DFT results

* CFHgO3Rb (P-6, hexagonal): at 0 K, r2SCAN maximum clamped Pockels coefficient r^S 6.28 pm/V, n³r^S in the optimum orientation 34.2 pm/V, maximum clamped n³r/ε (ε along the applied field) 3.54 pm/V
* BiF6NaSr (P3, trigonal): at 0 K, r2SCAN maximum clamped Pockels coefficient r^S 30.78 pm/V, n³r^S in the optimum orientation 140.0 pm/V, maximum clamped n³r/ε (ε along the applied field) 3.07 pm/V
* LiNb3O9Zn (P3c1, trigonal): at 0 K, r2SCAN maximum clamped Pockels coefficient r^S 33.74 pm/V, n³r^S in the optimum orientation 395.7 pm/V, maximum clamped n³r/ε (ε along the applied field) 10.40 pm/V
* I2OSr (R3m, rhombohedral): at 0 K, r2SCAN maximum clamped Pockels coefficient r^S 16.09 pm/V, n³r^S in the optimum orientation 233.2 pm/V, maximum clamped n³r/ε (ε along the applied field) 18.62 pm/V
* Cd3Li4P4Zn (I-42m, tetragonal): at 0 K, r2SCAN maximum clamped Pockels coefficient r^S 7.04 pm/V, max. n³r^S 194.9 pm/V, maximum clamped electro-optic figure of merit n³r/ε (ε along the field) 11.97 pm/V
* K2NbO6Ta (Cm, monoclinic): at 0 K, r2SCAN maximum clamped Pockels coefficient r^S 61.82 pm/V, n³r^S in the optimum orientation 668.4 pm/V, maximum clamped n³r/ε (ε along the applied field) 10.98 pm/V
* LiMoO6P (P1, triclinic): at 0 K, r2SCAN maximum clamped Pockels coefficient r^S 7.95 pm/V, n³r^S in the optimum orientation 43.2 pm/V, maximum clamped n³r/ε (ε along the applied field) 6.64 pm/V
* FNbO3Sr (Cmc2_1, orthorhombic): at 0 K, r2SCAN maximum clamped Pockels coefficient r^S 22.04 pm/V, n³r^S in the optimum orientation 166.1 pm/V, maximum clamped n³r/ε (ε along the applied field) 7.62 pm/V
* Tl4BS3I (Cc): at 0 K, r2SCAN maximum clamped Pockels coefficient r^S 6.51 pm/V, n³r^S in the optimum orientation 96.1 pm/V, maximum clamped n³r/ε (ε along the applied field) 6.25 pm/V
* Ba2O6PaSb (R3, rhombohedral): at 0 K, r2SCAN maximum clamped Pockels coefficient r^S 37.93 pm/V, max. n³r^S 426.2 pm/V, maximum clamped electro-optic figure of merit n³r/ε (ε along the field) 8.77 pm/V
* triclinic As3Ca5FO12 apatite: at 0 K, the Pockels tensor maximum clamped Pockels coefficient r^S 0.00 pm/V, maximum clamped electro-optic figure of merit n³r/ε (ε along the field) 0.00 pm/V, max. n³r^S 0.00 pm/V
* AlCdSbTe (Pmn2_1, orthorhombic): at 0 K, r2SCAN maximum clamped Pockels coefficient r^S 4.56 pm/V, max. n³r^S 121.7 pm/V, maximum clamped electro-optic figure of merit n³r/ε (ε along the field) 10.67 pm/V
* B3Ca5FO9 (Cm, monoclinic): at 0 K, r2SCAN maximum clamped Pockels coefficient r^S 1.78 pm/V, maximum clamped n³r/ε (ε along the applied field) 0.97 pm/V, n³r^S in the optimum orientation 8.6 pm/V
* I2KNaO6 (R3, rhombohedral): at 0 K, r2SCAN maximum clamped Pockels coefficient r^S 12.34 pm/V, max. n³r^S 69.2 pm/V, maximum clamped electro-optic figure of merit n³r/ε (ε along the field) 9.15 pm/V
* H6LiMg2Na (R3, rhombohedral): at 0 K, PBEsol maximum clamped Pockels coefficient r^S 1.61 pm/V, max. n³r^S 12.4 pm/V, maximum clamped n³r/ε (ε along the applied field) 0.96 pm/V
* Li6O9Si2Ti (Cmc2_1, orthorhombic): at 0 K, r2SCAN maximum clamped Pockels coefficient r^S 0.47 pm/V, n³r^S in the optimum orientation 2.2 pm/V, maximum clamped n³r/ε (ε along the applied field) 0.27 pm/V